DFT results

Calculations on Ba1 Mn1 Na2 O8 P2 [P-3m1, #164] with r2SCAN+U yield an energy above the convex hull with all sodium removed of -41 meV/atom. With r2SCAN+U, we obtain for As3 Mn2 Na2 O11 [C2, #5] (element: Na) an energy above the convex hull with all sodium removed of 155 meV/atom. Calculations on sodium iron trifluoride [Cmcm, #63] (element: Na) with r2SCAN meta-GGA yield an energy above the convex hull with all sodium removed of 97 meV/atom. With r2SCAN+U, we obtain for NaMnAsO4 [Imma] (element: Na) an energy above the convex hull with all sodium removed of 68 meV/atom. With r2SCAN meta-GGA, we obtain for F24 Mo1 Na9 Ni3 Sr3 [P1, #1] (element: Na) an energy above the convex hull with all sodium removed of 45 meV/atom. With r2SCAN+U, we obtain for Na2 Ni1 O4 Ti1 [Pmma, #51] (element: Na) an energy above the convex hull with all sodium removed of 224 meV/atom. Calculations on F2 Mn1 Na2 O4 S1 [P-1, #2] (element: Na) with r2SCAN meta-GGA yield an energy above the convex hull with all sodium removed of 20 meV/atom. Calculations on Cu1 Na2 O4 P1 [Pc, #7] (element: Na) with r2SCAN meta-GGA yield an energy above the convex hull with all sodium removed of 189 meV/atom. With r2SCAN meta-GGA, we obtain for F7 Na1 Ni1 Ti1 [Imma, #74] (element: Na) an energy above the convex hull with all sodium removed of 56 meV/atom.